According to r2SCAN+rVV10, Zr3SiO in Cmcm has a ρ of 6.44 g/cc, an E_compound − E_competing phases of 16 meV atom⁻¹, an atomization energy per atom of 6.80 eV atom⁻¹ and a total DOS at the Fermi energy of 0.33 per eV per atom.

At the r2SCAN+rVV10 level, kesterite-type Cu2ZnSiTe4 shows a ρ of 5.78 g/cc, an E_compound − E_competing phases of 8 meV atom⁻¹ and an atomization energy per atom of 3.29 eV atom⁻¹. Experimentally, Cu2ZnSiTe4 (tetragonal) has a density of 5.795 g/cm³ (from X-ray cell).

According to r2SCAN, Ca3AlTi2Si3O14F in P-1 has a ρ of 3.50 g/cc, an E_compound − E_competing phases of 4 meV atom⁻¹ and an atomization energy per atom of 6.44 eV atom⁻¹.

According to r2SCAN, Cu2MgSiSe4 in Pmn21 has a ρ of 4.69 g/cc, an E_compound − E_competing phases of 13 meV atom⁻¹ and an atomization energy per atom of 3.68 eV atom⁻¹. In the lab, Cu2MgSiSe4 (Pmn21) shows a density of 4.676 g/cm³ (orthorhombic, single crystal, calculated from X-ray cell).

According to r2SCAN+rVV10, Ca2Sn3O8 in C2/m has a ρ of 5.25 g/cc, an E_compound − E_competing phases of 32 meV atom⁻¹ and an atomization energy per atom of 5.30 eV atom⁻¹.

According to r2SCAN+rVV10, Cu2SnSe2S in Cmc21 has a ρ of 5.53 g/cc, an E_compound − E_competing phases of 43 meV atom⁻¹ and an atomization energy per atom of 3.71 eV atom⁻¹.

At the r2SCAN+rVV10 level, Y4BiS2 in Cmcm shows a ρ of 5.97 g/cc, an E_compound − E_competing phases of 4 meV atom⁻¹, an atomization energy per atom of 5.38 eV atom⁻¹ and a total DOS at the Fermi energy of 0.31 per eV per atom.

According to r2SCAN, Ba2PdCu in R3m has a ρ of 4.97 g/cc and an atomization energy per atom of 3.35 eV atom⁻¹.

At the r2SCAN+rVV10 level, V3Te4Se2 in C2/m shows a ρ of 6.20 g/cc, an E_compound − E_competing phases of 95 meV atom⁻¹, an atomization energy per atom of 3.95 eV atom⁻¹ and a total DOS at the Fermi energy of 0.35 per eV per atom.

According to r2SCAN, CaLa4Si3O13 in P63 has a ρ of 5.12 g/cc, an E_compound − E_competing phases of -41 meV atom⁻¹ and an atomization energy per atom of 6.84 eV atom⁻¹.

According to rev-vdW-DF2, SiAs2Te4 in R-3m has a ρ of 6.07 g/cc, an E_compound − E_competing phases of 68 meV atom⁻¹ and a total DOS at the Fermi energy of 0.04 per eV per atom.

According to r2SCAN, MnAu2 in I4/mmm has a ρ of 14.84 g/cc, an E_compound − E_competing phases of -13 meV atom⁻¹, an atomization energy per atom of 3.66 eV atom⁻¹ and a total DOS at the Fermi energy of 0.32 per eV per atom. Measurements on MnAu2 (I4/mmm) find a density of 15.33 g/cm³ (body-centred tetragonal, powder, Debye-Scherrer X-ray diffraction).

According to r2SCAN, DyMgAg in P-62m has a ρ of 7.03 g/cc, an E_compound − E_competing phases of -21 meV atom⁻¹ and a total DOS at the Fermi energy of 0.75 per eV per atom.

At the r2SCAN level, KPd3O4 in Pm-3n shows a ρ of 7.26 g/cc, an E_compound − E_competing phases of 72 meV atom⁻¹, an atomization energy per atom of 3.82 eV atom⁻¹ and a total DOS at the Fermi energy of 0.64 per eV per atom.

According to r2SCAN+rVV10, TiSnSb in Fddd has a ρ of 7.40 g/cc, an E_compound − E_competing phases of 14 meV atom⁻¹, an atomization energy per atom of 4.10 eV atom⁻¹ and a total DOS at the Fermi energy of 0.51 per eV per atom.

At the r2SCAN level, layered hexagonal MgMoN2 shows a ρ of 6.15 g/cc, an atomization energy per atom of 4.92 eV atom⁻¹ and a total DOS at the Fermi energy of 0.337 per eV per atom.

According to r2SCAN, Cd2Zn2Te3Se in Cmm2 has a ρ of 5.62 g/cc, an E_compound − E_competing phases of 38 meV atom⁻¹ and an atomization energy per atom of 2.40 eV atom⁻¹.

According to r2SCAN, SrZrO3 in Pnma has a ρ of 5.42 g/cc, an E_compound − E_competing phases of -38 meV atom⁻¹ and an atomization energy per atom of 6.78 eV atom⁻¹. When it is measured, the density is 5.45 g/cm³.

According to r2SCAN, Y2Si3O3N4 melilite has a ρ of 4.30 g/cc, an E_compound − E_competing phases of 26 meV atom⁻¹ and an atomization energy per atom of 6.50 eV atom⁻¹.

At the r2SCAN level, ReSi17N24 in Pm shows a ρ of 3.73 g/cc, an E_compound − E_competing phases of 80 meV atom⁻¹ and an atomization energy per atom of 5.94 eV atom⁻¹.

At the r2SCAN level, Zr2NbB6 in P6/mmm shows a ρ of 6.34 g/cc, an E_compound − E_competing phases of 2 meV atom⁻¹, an atomization energy per atom of 7.07 eV atom⁻¹ and a total DOS at the Fermi energy of 0.20 per eV per atom.

According to r2SCAN, ErNiSn in Pnma has a ρ of 9.68 g/cc, an E_compound − E_competing phases of -44 meV atom⁻¹ and a total DOS at the Fermi energy of 0.50 per eV per atom.

At the r2SCAN+rVV10 level, ZrTi6Sn4 in P63/mmc shows a ρ of 6.65 g/cc, an E_compound − E_competing phases of 59 meV atom⁻¹, an atomization energy per atom of 4.91 eV atom⁻¹ and a total DOS at the Fermi energy of 0.57 per eV per atom.

At the r2SCAN level, UPtZn in Pnma shows a ρ of 14.06 g/cc, an E_compound − E_competing phases of -71 meV atom⁻¹, an atomization energy per atom of 4.90 eV atom⁻¹ and a total DOS at the Fermi energy of 0.77 per eV per atom.